Computed values

Formula & Symmetry & Case & Functional & Remark & Electron affinity [eV] & experiment \\
\hline
B$_2$O$_3$ & R-3c & 2D form, 1 layer thick & LDA & - & 2.25 & - \\
AuTeI (001) & P2$_1$/c & film thickness 10.7 Å & PBEsol & - & 4.90 & - \\
HfZrO$_4$ (010) & Cmmm & film thickness 13.8 Å & HSE06@PBE & - & 3.13 & - \\
black As & - & 2D form, 2-layer & PBE+D3 & - & 4.05 & - \\
GaAlAs2 & - & (11-20) film, about 8 Å thick ({110} on the underlying cubic axes) & PBE & - & 4.00 & - \\
Cd2PI & R3m & (11-20) surface, 8.7 Å film & PBEsol & - & 3.95 & - \\
Al$_2$BP$_3$ (100) & I-4m2 & film thickness 7.2 Å & PBE+D3 & - & 4.99 & - \\
wurtzite MgO & P63mc & (10-10) surface, 14.3 Å film & PBE & - & 2.51 & MgO (Fm-3m): electron affinity 1.2 eV \\
GaAlB$_2$N$_4$ (11-20) & P3m1 & film thickness 5.8 Å & HSE06@PBE & - & 2.72 & - \\
Li$_2$ClF (110) & P4/mmm & film thickness 16.5 Å & HSE06+D3(BJ) & - & 1.03 & - \\
SnPtS$_2$Se$_2$ & P2/m & 2D form, 2-layer & optB86b-vdW & - & 4.86 & - \\
chalcopyrite AgGaS$_2$ (110) & - & film thickness 8.2 Å & HSE06@PBE & - & 3.94 & - \\
ilmenite CdSnO$_3$ (11-20) & R-3 & film thickness 5.5 Å & r2SCAN & - & 5.10 & - \\
Cd2SSe & P3m1 & (11-20) surface, 4.3 Å film & PBEsol+D3(BJ) & - & 3.83 & - \\
LaYSc$_2$O$_6$ (010) & Cm & film thickness 5.2 Å & PBEsol & - & 1.55 & - \\
Bi$_4$Se$_3$Te$_3$ & P2/m & 2D form, 1 layer thick & HSE06 & - & 4.53 & - \\
NaLiCl$_2$ (110) & P4/mmm & film thickness 5.4 Å & r2SCAN & - & 1.00 & - \\
pyrite-type SnO$_2$ (001) & Pa-3 & film thickness 7.8 Å & PBE & - & 6.55 & SnO2 (P42/mnm): electron affinity 4.8 eV \\
α-cristobalite SiO2 & P41212 & (001) surface, 7.1 Å film & LDA & - & 4.96 & SiO2 (amorphous): electron affinity 0.9 eV (298 K) \\
R-Nb$_2$O$_5$ (100) & C2/m & film thickness 6.5 Å & revPBE & - & 3.67 & Nb2O5 (phase not stated): electron affinity 4.33 eV \\
WMoSe$_4$ & Pmmn & 2D form, 3-layer & PBE & - & 3.93 & - \\
Ga$_3$Al$_2$AsSb$_4$ (100) & Imm2 & film thickness 8.6 Å & PBEsol & - & 4.22 & - \\
SSb4SeTe4 & Cm, no. 8 & two-dimensional structure, 2L & LDA & doubtful & 5.25 & - \\
In2Al3P3As2 & R3m & (11-20) surface, 8.1 Å film & PBEsol & - & 4.20 & - \\
Ag$_3$In$_2$BiO$_6$ (010) & C2/m & film thickness 10.2 Å & PBEsol0 & - & 2.77 & - \\
AlTaO4 & I41md & (110) surface, 4.6 Å film & HSE06@PBE & - & 3.48 & - \\
Cr$_2$Br$_3$Cl$_3$ & - & 2D form & HSEsol & doubtful & 4.30 & - \\
BN & P-6m2 & 2D form, 1 layer thick & r2SCAN+rVV10 & - & 0.86 & BN (cubic, F-43m): electron affinity -0.3 eV \\
ferroelectric NaNO$_2$ (010) & - & film thickness 8.1 Å & HSE06@PBE & - & 3.77 & - \\
herzenbergite (SnS) & - & (110) facet, film thickness 7.6 Å & HSEsol & - & 4.06 & SnS (Pnma): electron affinity 3.65 eV (single crystal, 300 K, XPS and IPES) \\
BaCuTeF & P4/nmm & (100) surface, 4.3 Å film & MS2 & - & 2.52 & - \\
CuPt-ordered In$_2$SbAs (11-20) & - & film thickness 4.4 Å & WC & - & 3.56 & - \\